Simulation summary

Task: estimate the MACE-MPA-0 (machine-learned potential) result for L21 Co$_2$ZnGe.
Answer: enthalpy of formation -0.14 eV atom⁻¹

Q: What does GGA-PBE give for Mg$_6$SSe$_5$ (P3m1, no. 156)?
A: The enthalpy of formation is -1.29 eV atom⁻¹.

Task: estimate the MACE-MPA-0 (machine-learned potential) result for Cu$_9$TiPt$_2$ (P4/mmm, no. 123).
Answer: enthalpy of formation -0.09 eV atom⁻¹

Q: What does GGA-PBE give for PdCo$_3$ (Pmmm, no. 47) (remark: doubtful: it includes the strain energy of another functional's geometry)?
A: The enthalpy of formation is 0.08 eV atom⁻¹.

Q: What does MACE-MPA-0 (machine-learned potential) give for InSb3Te6 (R3m) (remark: doubtful: it includes the strain energy of another functional's geometry)?
A: The enthalpy of formation is -0.18 eV atom⁻¹.

Task: estimate the PET-MAD-S 1.6+D3(BJ) (machine-learned potential) result for Al$_2$Sc$_2$YN$_5$ (Imm2, no. 44).
Answer: enthalpy of formation -1.74 eV atom⁻¹

Experiment gives CuCl (cubic, F-43m) a formation enthalpy of -136 kJ/mol.
Q: What does MACE-MPA-0 (machine-learned potential) give for wurtzite copper(I) chloride?
A: The enthalpy of formation is -0.48 eV atom⁻¹.

Task: estimate the LAK result for Zr2NbCN2 (Pm) (remark: doubtful: it includes the strain energy of another functional's geometry).
Answer: enthalpy of formation -0.99 eV atom⁻¹

Task: estimate the PW91 result for HgCdSeTe (Pmm2, no. 25).
Answer: enthalpy of formation -0.37 eV atom⁻¹

Q: What does GGA-PBE give for Nb$_2$Li$_2$O$_3$Te$_3$ (R3, no. 146) (remark: doubtful: it includes the strain energy of another functional's geometry)?
A: The enthalpy of formation is -1.20 eV atom⁻¹.

Task: estimate the r²SCAN result for GaTi$_6$Sb (P$\bar{6}$m2, no. 187).
Answer: enthalpy of formation -0.37 eV atom⁻¹

Q: What does PET-OMat-S (machine-learned potential) give for AlCuIr (F$\bar{4}$3m, no. 216)?
A: The enthalpy of formation is 0.00 eV atom⁻¹.